Simulation summary

compound & space group & case & theory & remark & result & measured \\
\hline
NbTaC$_2$ & C2/m & - & MACE-MPA-0 (machine-learned potential) & - & lowest ω$_{opt}$(Γ) (< 0 if imaginary) 89.96 cm⁻¹ & - \\
SnPbPAs & R3m & same cell size and shape as PbSnPSb & revPBE+D3(BJ) & - & lowest ω$_{opt}$(Γ) (< 0 if imaginary) 34.50 cm⁻¹ & - \\
Pd$_3$Co$_2$Fe$_5$ & P4/mmm & - & EAM (force field) & - & lowest ω$_{opt}$(Γ) (< 0 if imaginary) 60.14 cm⁻¹ & - \\
AlGaLa$_2$O$_6$ & R$\bar{3}$ & - & PBE & - & lowest ω$_{opt}$(Γ) (< 0 if imaginary) 10.83 cm⁻¹ & - \\
CoCuAl & P3m1 & - & EAM (force field) & doubtful: it relaxed to a cell whose proportions differ from the given one's by over 8% & lowest ω$_{opt}$(Γ) (< 0 if imaginary) 88.83 cm⁻¹ & - \\
Ba3SSe2 & P-6m2 & - & PBE+D3 & - & lowest ω$_{opt}$(Γ) (< 0 if imaginary) 32.10 cm⁻¹ & - \\
Cu3PS4 & Pm & - & PET-OMAD-S (machine-learned potential) & - & lowest ω$_{opt}$(Γ) (< 0 if imaginary) 53.86 cm⁻¹ & - \\
CdHgSe2 & P3m1 & +2.4% uniaxial strain along [1-100] & optB88-vdW & - & lowest ω$_{opt}$(Γ) (< 0 if imaginary) 26.43 cm⁻¹ & - \\
Al$_2$GaInN$_4$ & P3m1 & - & PET-OMAD-S (machine-learned potential) & - & lowest ω$_{opt}$(Γ) (< 0 if imaginary) 82.60 cm⁻¹ & - \\
Ni$_2$LaPbS$_6$ & Fm$\bar{3}$m & - & PBE & - & lowest ω$_{opt}$(Γ) (< 0 if imaginary) -146.5 cm⁻¹ & - \\
MgKAs & P4/nmm & same cell size and shape as KMgSb & PBEsol+D3(BJ) & - & lowest ω$_{opt}$(Γ) (< 0 if imaginary) 88.57 cm⁻¹ & - \\
ZrHf & Cm & - & PET-MAD-S 1.6 (machine-learned potential) & - & lowest ω$_{opt}$(Γ) (< 0 if imaginary) 69.57 cm⁻¹ & - \\
hexagonal-diamond Ge & - & (10$\bar{1}$0) in-plane biaxial strain of -2.4%, no out-of-plane cell relaxation & LDA & doubtful: the k-mesh, or the interpolation on it, may be too coarse & lowest ω$_{opt}$(Γ) (< 0 if imaginary) 37.94 cm⁻¹ & - \\
Sn$_2$GeS$_3$ & P$\bar{3}$m1 & - & PBE & - & lowest ω$_{opt}$(Γ) (< 0 if imaginary) -84.35 cm⁻¹ & - \\
rutile VO2 & P42/mnm & - & PET-OMat-S (machine-learned potential) & doubtful: it relaxed to a cell whose proportions differ from the given one's by over 8% & lowest ω$_{opt}$(Γ) (< 0 if imaginary) 174.9 cm⁻¹ & - \\
tetragonal WSi$_2$ & - & biaxially strained by -0.8% in the (001) plane & PBE & - & lowest ω$_{opt}$(Γ) (< 0 if imaginary) 261.6 cm⁻¹ & - \\
rutile-type SiO$_2$ & - & +3% [100] uniaxial strain & PBEsol & - & lowest ω$_{opt}$(Γ) (< 0 if imaginary) 229.1 cm⁻¹; ⟨ε$_∞$⟩ 3.481 & unstrained SiO2 (amorphous): electronic permittivity 2.13 (293 K, square of refractive index) \\
Zn2SSe & P63mc & - & PET-MAD-S 1.6 (machine-learned potential) & - & lowest ω$_{opt}$(Γ) (< 0 if imaginary) 44.78 cm⁻¹ & - \\
LiF$_2$H & R$\bar{3}$m & - & PBE & - & lowest ω$_{opt}$(Γ) (< 0 if imaginary) 152.9 cm⁻¹; ⟨ε$_∞$⟩ 1.902; long-wavelength refractive index n$_∞$ averaged over polarisation directions 1.379; double refraction (n$_e$ − n$_o$) 0.101 & refractive index 1.408 (at 589 nm, greatest principal value) \\
TiZnO$_3$ & Pna2$_1$ & (001) in-plane biaxial strain of +3%, no out-of-plane cell relaxation & PBE & - & lowest ω$_{opt}$(Γ) (< 0 if imaginary) 70.01 cm⁻¹ & - \\
Cd3CTe & Pmmm & - & MACE-MPA-0 (machine-learned potential) & doubtful: it relaxed to a cell whose proportions differ from the given one's by over 8% & lowest ω$_{opt}$(Γ) (< 0 if imaginary) 25.40 cm⁻¹ & - \\
InGaAsSb & R3m & +1.5% [0001] uniaxial strain & LDA & - & lowest ω$_{opt}$(Γ) (< 0 if imaginary) 44.33 cm⁻¹ & - \\
CdLiBi & P4/nmm & on the lattice of MgLiBi & PBEsol & - & lowest ω$_{opt}$(Γ) (< 0 if imaginary) 33.45 cm⁻¹ & - \\
MoY$_2$N$_2$O$_2$ & P$\bar{6}$m2 & - & PET-OMat-S (machine-learned potential) & - & lowest ω$_{opt}$(Γ) (< 0 if imaginary) -84.64 cm⁻¹ & - \\